Computed values

r²SCAN predicts that orthorhombic NaSiH3 (#62) has an average QTAIM charge of Na of 0.87 e, an average QTAIM charge of Si of 1.36 e and an average QTAIM charge of H of -0.75 e.
r²SCAN predicts that monoclinic CsSO3F (#14) has an elastic stiffness constant C46 of -0.3 GPa.
r²SCAN predicts that triclinic Cu2AsO4 (#2) has a computed band gap of 0.1 eV.
r²SCAN+U gives monoclinic Am3Cr4LuO12 (#6) a density-of-states mass of conduction electrons of 8.1 m0, an effective density of states in the conduction band at 300 K of 5.7e+20 cm⁻³, an energy separation to the next conduction band of the same spin of 0.04 eV, an effective mass (holes) of 9.0 m0, a valence band DOS mass of 7.2 m0 and a hole effective density of states (Nv) at 300 K of 4.9e+20 cm⁻³.
r²SCAN gives monoclinic SnRhY4Ge4 (#12) a DOS at EF with SOC of 0.38 per eV per atom.
r²SCAN gives monoclinic Al2Ga2Ag5 (#12) an interband part of Im ε(ω) at a photon energy of 3 eV of 9.4 and an interband part of Im ε(ω) at a photon energy of 5 eV of 3.2.
r²SCAN+rVV10 predicts that trigonal InSrNaBr6 (#163) has a principal EFG component Vzz at the Na site of 0.04 ×10²¹ V/m², an EFG asymmetry parameter η at the Na site of 0.00, a modulus of the sodium nuclear quadrupole coupling e²Qq/h of 0.101 MHz, a Na NQR frequency ν_NQR (highest line) of 0.051 MHz, a principal EFG component Vzz at the Sr site of 2.41 ×10²¹ V/m² and an EFG asymmetry parameter η at the Sr site of 0.00.
r²SCAN gives orthorhombic PbMgRbCs (#40) a 5p orbital population per Cs atom (occupied states) of 6.0, a VBM-referenced center of mass of the occupied Cs 5p partial DOS of -10.01 eV, a 4p orbital population per Rb atom (occupied states) of 6.0, a VBM-referenced center of mass of the occupied Rb 4p partial DOS of -12.73 eV, a 6s orbital population per Pb atom (occupied states) of 1.8 and a VBM-referenced center of mass of the occupied Pb 6s partial DOS of -7.77 eV.